Relaxed structures from a DFT study of these cases:
- a 2-atom Fe cluster on monolayer 1T-PtSe2
- a single Fe adatom on monolayer 1T-PtSe2
- a 3-atom Fe cluster on monolayer 1T-PtSe2
- a 4-atom Fe cluster on monolayer 1T-PtSe2
- a 5-atom Fe cluster on monolayer 1T-PtSe2
- a 6-atom Fe cluster on monolayer 1T-PtSe2

They can include metastable forms and reference structures, such as a clean host or a free molecule. Learned potentials proposed many of the starting structures, and made any amorphous part.

A slab (Fe6Pt16Se32, net moment 20 μB), relaxed in r2SCAN+rVV10:
54
Lattice="14.7368 0 0 7.3684 12.7624 0 0 0 21.2" pbc="T T F"
Se 7.354 2.119 1.957
Se 11.063 2.122 1.972
Se 3.611 2.234 1.984
Se 14.777 2.217 2.005
Se 5.515 5.33 1.97
Se 9.211 5.33 1.972
Se 12.91 5.326 1.98
Se 16.583 5.318 1.953
Se 7.298 8.53 2.019
Se 11.153 8.497 2.002
Se 14.74 8.511 1.952
Se 18.426 8.511 1.961
Se 12.956 11.581 1.98
Se 20.247 11.627 2.019
Se 9.207 11.698 2.031
Se 16.585 11.683 1.97
Pt 3.689 0.002 3.227
Pt 0.015 0.002 3.293
Pt 5.513 3.223 3.289
Pt 9.204 3.187 3.285
Pt 12.895 3.223 3.312
Pt 7.342 6.379 3.304
Pt 11.082 6.366 3.312
Pt 14.745 6.386 3.299
Pt 18.414 6.389 3.294
Pt 9.22 9.583 3.289
Pt 16.582 9.562 3.293
Pt 14.759 12.734 3.288
Pt 18.405 12.741 3.305
Pt 16.568 3.263 3.374
Pt 12.953 9.526 3.372
Pt 20.213 9.543 3.376
Se 5.549 1.076 4.573
Se 9.207 1.071 4.617
Se 12.86 1.081 4.627
Se 7.372 4.248 4.617
Se 11.031 4.242 4.634
Se 9.209 7.406 4.625
Se 16.579 7.445 4.622
Se 3.708 4.292 4.661
Se 14.706 4.288 4.679
Se 5.507 7.405 4.668
Se 12.909 7.402 4.677
Se 14.782 10.636 4.66
Se 18.376 10.639 4.668
Se 1.821 1.169 4.884
Se 7.277 10.586 4.901
Se 11.134 10.569 4.877
Fe 3.83 0.088 5.942
Fe 14.551 0.092 6.017
Fe 9.196 9.37 6.01
Fe 1.847 0.294 7.246
Fe 10.39 11.025 7.24
Fe 8.028 11.016 7.268

A slab (Fe6Pt16Se32, net moment 20 μB), relaxed in r2SCAN+rVV10:
54
Lattice="14.7368 0 0 7.3684 12.7624 0 0 0 21.2" pbc="T T F"
Se 11.044 8.577 1.877
Se 9.27 11.656 1.889
Se 12.857 11.674 1.887
Se 7.392 2.141 2.035
Se 11.066 2.12 2.042
Se 14.745 2.121 1.998
Se 3.679 2.156 2.002
Se 5.517 5.322 2.033
Se 9.209 5.294 2.036
Se 16.574 5.316 2.037
Se 12.876 5.389 1.961
Se 7.341 8.494 2.014
Se 14.743 8.512 1.967
Se 18.419 8.515 2.045
Se 16.525 11.688 1.979
Se 20.273 11.685 2.005
Pt 5.526 3.19 3.345
Pt 12.915 3.227 3.294
Pt 7.369 6.377 3.35
Pt 11.046 6.439 3.278
Pt 14.718 6.41 3.325
Pt 9.213 9.569 3.277
Pt 12.881 9.579 3.252
Pt 16.546 9.578 3.335
Pt 7.432 12.722 3.273
Pt 14.688 12.74 3.287
Pt 18.416 12.729 3.307
Pt 11.06 12.756 3.262
Pt 1.847 3.176 3.353
Pt 9.219 3.184 3.389
Pt 18.414 6.384 3.366
Pt 5.538 9.572 3.366
Se 1.867 1.022 4.628
Se 5.507 1.039 4.631
Se 9.226 7.469 4.636
Se 12.868 7.49 4.612
Se 7.412 10.629 4.645
Se 11.055 10.636 4.579
Se 14.683 10.633 4.621
Se 13.015 1 4.735
Se 3.685 4.246 4.679
Se 7.357 4.257 4.693
Se 14.733 4.281 4.701
Se 5.533 7.441 4.686
Se 16.557 7.456 4.674
Se 18.394 10.624 4.717
Se 9.203 1.029 4.764
Se 11.069 4.277 4.76
Fe 11.027 0.032 6.062
Fe 12.853 3.195 6.052
Fe 10.581 2.394 6.542
Fe 12.853 1.092 7.163
Fe 10.84 0.838 8.309
Fe 12.061 2.957 8.302

A slab (Fe6Pt16Se32, net moment 19 μB), relaxed in r2SCAN+rVV10:
54
Lattice="14.7368 0 0 7.3684 12.7624 0 0 0 21.2" pbc="T T F"
Se 16.58 5.321 1.947
Se 14.741 8.507 1.946
Se 7.355 2.12 1.964
Se 11.065 2.12 1.97
Se 3.629 2.191 1.999
Se 14.783 2.19 2.002
Se 5.519 5.327 1.962
Se 9.21 5.332 1.969
Se 12.905 5.323 1.962
Se 7.304 8.53 2.016
Se 11.132 8.516 1.999
Se 18.425 8.51 1.951
Se 12.926 11.618 1.995
Se 20.25 11.633 2.017
Se 16.584 11.688 1.962
Se 9.207 11.698 2.062
Pt 3.697 0.006 3.281
Pt 14.732 0.01 3.312
Pt 5.513 3.216 3.296
Pt 9.209 3.19 3.285
Pt 12.905 3.216 3.303
Pt 7.342 6.38 3.302
Pt 11.08 6.378 3.301
Pt 14.742 6.384 3.286
Pt 18.418 6.386 3.286
Pt 9.217 9.563 3.308
Pt 16.582 9.566 3.286
Pt 14.753 12.738 3.295
Pt 18.407 12.741 3.303
Pt 16.576 3.253 3.356
Pt 12.948 9.538 3.354
Pt 20.214 9.544 3.365
Se 5.567 1.087 4.621
Se 9.207 1.07 4.617
Se 12.842 1.095 4.642
Se 7.372 4.249 4.617
Se 11.043 4.25 4.621
Se 9.211 7.385 4.639
Se 16.58 7.445 4.612
Se 3.702 4.29 4.654
Se 14.716 4.292 4.658
Se 5.505 7.409 4.66
Se 12.917 7.408 4.657
Se 14.777 10.633 4.653
Se 18.38 10.635 4.661
Se 1.824 1.156 4.886
Se 7.282 10.588 4.907
Se 11.124 10.579 4.88
Fe 3.833 0.089 5.986
Fe 14.554 0.09 6.028
Fe 9.196 9.373 6.022
Fe 1.839 0.291 7.272
Fe 8.031 11.018 7.291
Fe 10.384 11.019 7.266

A slab (Fe6Pt16Se32, net moment 18.5 μB), relaxed in r2SCAN+rVV10:
54
Lattice="14.7368 0 0 7.3684 12.7624 0 0 0 21.2" pbc="T T F"
Se 12.871 5.46 1.922
Se 11.046 8.543 1.913
Se 9.244 11.681 1.931
Se 12.867 11.692 1.913
Se 7.365 2.118 2.009
Se 11.077 2.109 2.001
Se 14.756 2.092 2.014
Se 3.677 2.152 2.011
Se 5.52 5.322 2.026
Se 9.217 5.328 2.009
Se 16.57 5.312 2.033
Se 7.343 8.501 2.019
Se 14.741 8.518 1.968
Se 18.422 8.52 2.043
Se 16.5 11.679 1.965
Se 20.296 11.681 2.021
Pt 12.912 3.239 3.231
Pt 3.689 -0.001 3.287
Pt 5.526 3.189 3.341
Pt 9.224 3.183 3.33
Pt 7.37 6.38 3.345
Pt 11.049 6.449 3.297
Pt 14.717 6.415 3.321
Pt 9.214 9.57 3.29
Pt 12.883 9.583 3.265
Pt 16.548 9.579 3.335
Pt 7.432 12.717 3.325
Pt 14.684 12.738 3.302
Pt 18.413 12.731 3.281
Pt 1.845 3.175 3.358
Pt 18.413 6.383 3.358
Pt 5.542 9.568 3.375
Se 5.509 1.049 4.647
Se 12.88 7.492 4.627
Se 11.055 10.636 4.599
Se 14.692 10.631 4.634
Se 1.874 1.037 4.66
Se 9.206 1.036 4.719
Se 7.379 4.246 4.662
Se 3.688 4.252 4.678
Se 11.075 4.273 4.706
Se 14.71 4.277 4.671
Se 5.529 7.431 4.686
Se 9.215 7.466 4.651
Se 16.562 7.452 4.673
Se 7.412 10.609 4.672
Se 18.387 10.629 4.711
Se 13.008 0.942 4.793
Fe 12.832 3.153 5.968
Fe 10.989 0.042 6.058
Fe 10.545 2.433 6.483
Fe 12.786 1.091 7.221
Fe 12.03 3.031 8.219
Fe 10.745 0.924 8.282

A slab (Fe6Pt16Se32, net moment 18.5 μB), relaxed in r2SCAN+rVV10:
54
Lattice="14.7368 0 0 7.3684 12.7624 0 0 0 21.2" pbc="T T F"
Se 11.05 8.542 1.915
Se 9.247 11.678 1.925
Se 12.864 11.684 1.915
Se 7.361 2.113 2.012
Se 11.068 2.119 2.001
Se 14.765 2.107 2.004
Se 3.678 2.152 2.013
Se 5.521 5.32 2.028
Se 9.22 5.331 2.013
Se 16.571 5.311 2.039
Se 12.873 5.413 1.958
Se 7.344 8.501 2.012
Se 14.736 8.508 1.975
Se 18.422 8.518 2.038
Se 16.487 11.671 1.958
Se 20.295 11.684 2.002
Pt 5.527 3.188 3.344
Pt 9.221 3.184 3.333
Pt 12.913 3.222 3.261
Pt 7.37 6.382 3.343
Pt 11.05 6.445 3.302
Pt 14.718 6.407 3.334
Pt 9.215 9.569 3.286
Pt 12.884 9.578 3.273
Pt 16.547 9.576 3.334
Pt 7.434 12.724 3.306
Pt 14.681 12.734 3.302
Pt 18.404 12.732 3.261
Pt 11.057 12.76 3.286
Pt 1.849 3.176 3.364
Pt 18.416 6.384 3.358
Pt 5.542 9.572 3.363
Se 5.508 1.047 4.649
Se 9.215 7.469 4.649
Se 12.88 7.486 4.638
Se 11.053 10.636 4.599
Se 14.693 10.627 4.637
Se 1.873 1.035 4.658
Se 9.204 1.033 4.728
Se 13.008 0.996 4.734
Se 7.38 4.248 4.662
Se 3.691 4.254 4.682
Se 11.075 4.274 4.73
Se 14.721 4.277 4.695
Se 5.53 7.439 4.682
Se 16.565 7.453 4.676
Se 7.408 10.623 4.657
Se 18.392 10.638 4.694
Fe 11.009 0.041 6.027
Fe 12.836 3.203 6.025
Fe 10.541 2.42 6.506
Fe 12.81 1.111 7.158
Fe 10.782 0.861 8.26
Fe 12.012 2.99 8.258

A slab (Fe6Pt16Se32, net moment 18 μB), relaxed in r2SCAN+rVV10:
54
Lattice="14.7368 0 0 7.3684 12.7624 0 0 0 21.2" pbc="T T F"
Se 14.597 2.029 1.66
Se 10.858 2.128 1.658
Se 18.433 8.678 1.677
Se 16.483 11.864 1.667
Se 20.266 11.695 1.755
Se 12.922 5.34 1.898
Se 7.39 8.475 1.905
Se 14.738 8.47 1.913
Se 9.253 11.695 1.898
Se 7.234 2.204 1.981
Se 16.542 5.337 1.968
Se 9.204 5.365 1.955
Se 11.076 8.496 1.953
Se 12.857 11.68 1.956
Se 3.777 2.178 2.082
Se 5.53 5.214 2.084
Pt 11.008 0.029 3.019
Pt 12.841 3.137 3.019
Pt 16.601 9.645 3.039
Pt 16.403 3.108 3.051
Pt 18.403 6.569 3.057
Pt 20.252 9.625 3.126
Pt 22.055 12.746 3.116
Pt 7.355 0.004 3.203
Pt 9.201 3.203 3.198
Pt 9.219 9.568 3.241
Pt 7.376 6.374 3.308
Pt 11.087 6.373 3.268
Pt 12.921 9.545 3.27
Pt 11.066 12.759 3.302
Pt 14.782 6.347 3.393
Pt 5.543 3.182 3.544
Se 9.24 1.051 4.448
Se 12.834 1.061 4.38
Se 18.397 10.7 4.388
Se 1.747 1.04 4.535
Fe 14.541 4.049 4.493
Se 11.118 4.188 4.493
Se 5.495 7.537 4.54
Fe 16.651 7.703 4.492
Se 14.823 10.615 4.503
Se 7.341 10.655 4.509
Fe 17.007 5.065 4.556
Se 9.238 7.458 4.593
Se 11.056 10.607 4.592
Se 5.564 0.949 4.691
Se 7.49 4.278 4.691
Se 12.911 7.433 4.662
Se 4.139 3.99 5.567
Fe 16.511 3.183 5.803
Fe 18.387 6.438 5.806
Fe 15.452 5.96 6.014
Se 14.574 3.941 6.94
Se 16.757 7.735 6.937

A slab (Fe6Pt16Se32, net moment 18 μB), relaxed in PBEsol:
54
Lattice="14.8016 0 0 7.4008 12.8186 0 0 0 21.2933" pbc="T T F"
Se 7.386 2.128 2.032
Se 11.116 2.128 2.035
Se 3.642 2.226 2.034
Se 14.856 2.224 2.036
Se 5.542 5.348 2.031
Se 12.962 5.347 2.031
Se 9.251 5.358 2.034
Se 16.653 5.359 2.013
Se 11.206 8.547 2.033
Se 14.818 8.537 2.013
Se 18.49 8.538 2.015
Se 7.304 8.556 2.044
Se 9.247 11.749 1.991
Se 13.002 11.654 2.031
Se 16.654 11.739 2.031
Se 20.312 11.662 2.044
Pt 0.008 0 3.242
Pt 9.256 9.621 3.238
Pt 11.098 12.815 3.222
Pt 5.536 3.227 3.331
Pt 9.25 3.204 3.317
Pt 12.965 3.226 3.335
Pt 7.376 6.411 3.335
Pt 11.127 6.41 3.334
Pt 14.808 6.412 3.322
Pt 18.497 6.413 3.323
Pt 16.653 9.607 3.323
Pt 14.813 12.794 3.331
Pt 18.491 12.796 3.335
Pt 16.65 3.268 3.39
Pt 13.006 9.581 3.389
Pt 20.3 9.584 3.395
Se 5.54 1.062 4.592
Se 9.249 1.076 4.622
Se 12.955 1.067 4.606
Se 7.406 4.268 4.622
Se 11.094 4.269 4.623
Se 9.252 7.483 4.603
Se 16.652 7.478 4.622
Se 3.72 4.307 4.662
Se 14.781 4.308 4.665
Se 5.532 7.442 4.665
Se 12.972 7.442 4.664
Se 14.841 10.682 4.661
Se 18.462 10.684 4.665
Se 1.841 1.124 4.813
Se 11.144 10.649 4.807
Se 7.348 10.653 4.831
Fe 3.795 0.059 5.887
Fe 14.683 0.056 5.912
Fe 9.238 9.487 5.907
Fe 1.846 0.271 7.144
Fe 10.411 11.077 7.137
Fe 8.093 11.082 7.163

A slab (Fe6Pt16Se32, net moment 18 μB), relaxed in rev-vdW-DF2:
54
Lattice="14.8747 0 0 7.4374 12.8819 0 0 0 21.3984" pbc="T T F"
Se 7.424 2.139 2.017
Se 11.169 2.139 2.02
Se 3.666 2.225 2.021
Se 14.923 2.224 2.022
Se 5.571 5.373 2.009
Se 9.296 5.383 2.019
Se 13.023 5.371 2.008
Se 16.735 5.39 1.98
Se 7.352 8.598 2.031
Se 11.249 8.591 2.02
Se 14.896 8.577 1.98
Se 18.577 8.578 1.983
Se 13.059 11.723 2.018
Se 20.419 11.73 2.031
Se 9.294 11.808 2.021
Se 16.736 11.799 2.009
Pt 0.003 0.002 3.289
Pt 3.721 0 3.271
Pt 5.563 3.243 3.345
Pt 9.296 3.22 3.336
Pt 13.029 3.243 3.348
Pt 7.412 6.442 3.349
Pt 11.183 6.442 3.347
Pt 14.881 6.444 3.327
Pt 18.588 6.445 3.328
Pt 9.301 9.662 3.286
Pt 16.735 9.655 3.328
Pt 14.887 12.857 3.345
Pt 18.582 12.859 3.349
Pt 16.733 3.285 3.389
Pt 13.071 9.628 3.387
Pt 20.399 9.631 3.395
Se 5.586 1.078 4.658
Se 9.295 1.078 4.669
Se 13.002 1.082 4.669
Se 3.732 4.33 4.699
Se 7.44 4.29 4.669
Se 11.151 4.292 4.67
Se 14.86 4.332 4.7
Se 5.554 7.483 4.702
Se 9.297 7.5 4.667
Se 13.041 7.483 4.699
Se 16.734 7.514 4.655
Se 14.913 10.728 4.698
Se 18.554 10.73 4.702
Se 1.848 1.144 4.88
Se 7.371 10.699 4.898
Se 11.212 10.693 4.875
Fe 3.817 0.061 5.977
Fe 14.752 0.059 6.005
Fe 9.284 9.529 6
Fe 1.856 0.282 7.26
Fe 8.123 11.131 7.279
Fe 10.471 11.128 7.254

A slab (Fe6Pt16Se32, net moment 17.5 μB), relaxed in PBEsol:
54
Lattice="14.8016 0 0 7.4008 12.8186 0 0 0 21.2933" pbc="T T F"
Se 11.082 2.147 1.946
Se 14.866 2.098 2.011
Se 12.934 5.475 1.982
Se 14.8 8.546 2.04
Se 11.097 8.591 1.979
Se 9.292 11.726 1.992
Se 12.91 11.732 1.979
Se 16.528 11.698 1.983
Se 20.418 11.714 2.011
Se 7.394 2.129 2.076
Se 3.703 2.162 2.078
Se 5.544 5.344 2.099
Se 16.641 5.336 2.107
Se 9.254 5.35 2.076
Se 7.38 8.532 2.078
Se 18.501 8.558 2.107
Pt 12.959 3.23 3.165
Pt 18.484 12.8 3.165
Pt 9.27 3.194 3.348
Pt 11.099 6.473 3.326
Pt 9.256 9.612 3.324
Pt 12.94 9.621 3.306
Pt 7.464 12.782 3.322
Pt 11.105 12.816 3.322
Pt 14.746 12.789 3.325
Pt 1.853 3.186 3.39
Pt 5.552 3.204 3.386
Pt 7.402 6.409 3.384
Pt 14.777 6.433 3.368
Pt 18.494 6.414 3.396
Pt 5.568 9.62 3.39
Pt 16.619 9.624 3.368
Se 12.933 7.522 4.637
Se 11.102 10.682 4.607
Se 14.753 10.676 4.637
Se 1.87 1.041 4.655
Se 5.538 1.05 4.653
Se 9.301 1.021 4.659
Se 13.033 1.021 4.652
Se 14.734 4.247 4.652
Se 3.699 4.272 4.688
Se 7.425 4.26 4.671
Se 11.168 4.253 4.659
Se 5.552 7.479 4.688
Se 9.26 7.497 4.653
Se 16.635 7.487 4.682
Se 7.434 10.679 4.655
Se 18.491 10.754 4.652
Fe 11.122 0.079 5.877
Fe 12.894 3.147 5.876
Fe 10.63 2.409 6.348
Fe 12.864 1.119 7.101
Fe 10.875 0.839 8.073
Fe 12.112 2.981 8.072

A slab (Fe6Pt16Se32, net moment 17.5 μB), relaxed in rev-vdW-DF2:
54
Lattice="14.8747 0 0 7.4374 12.8819 0 0 0 21.3984" pbc="T T F"
Se 14.931 2.113 2.006
Se 11.147 2.152 1.955
Se 12.997 5.489 1.975
Se 11.153 8.636 1.956
Se 14.875 8.588 2.021
Se 9.338 11.784 1.972
Se 12.972 11.787 1.956
Se 16.62 11.764 1.976
Se 20.51 11.777 2.006
Se 7.428 2.135 2.052
Se 3.718 2.171 2.058
Se 5.569 5.372 2.076
Se 9.303 5.381 2.052
Se 16.724 5.362 2.087
Se 7.416 8.576 2.058
Se 18.593 8.6 2.087
Pt 13.02 3.246 3.213
Pt 18.574 12.865 3.214
Pt 11.154 6.506 3.337
Pt 9.303 9.659 3.333
Pt 13.004 9.668 3.317
Pt 7.504 12.843 3.337
Pt 11.161 12.878 3.333
Pt 14.818 12.851 3.337
Pt 1.864 3.202 3.403
Pt 5.579 3.219 3.392
Pt 9.31 3.212 3.355
Pt 7.439 6.441 3.392
Pt 18.585 6.445 3.409
Pt 14.851 6.465 3.379
Pt 5.597 9.666 3.404
Pt 16.701 9.67 3.379
Se 1.884 1.045 4.7
Se 9.334 1.041 4.726
Se 13.106 1.021 4.712
Se 5.566 1.056 4.695
Se 3.721 4.293 4.733
Se 7.458 4.282 4.708
Se 11.203 4.278 4.726
Se 14.821 4.279 4.713
Se 5.58 7.513 4.733
Se 9.305 7.533 4.695
Se 16.717 7.524 4.728
Se 12.997 7.559 4.681
Se 7.474 10.728 4.7
Se 11.158 10.734 4.651
Se 14.827 10.729 4.682
Se 18.579 10.788 4.713
Fe 11.164 0.073 5.981
Fe 12.956 3.176 5.98
Fe 10.679 2.422 6.487
Fe 12.939 1.117 7.193
Fe 10.935 0.825 8.2
Fe 12.19 2.999 8.2
